First-principles data

[r2SCAN meta-GGA] NaTe (I4/mcm, tetragonal): volume = 29.3 Å³/atom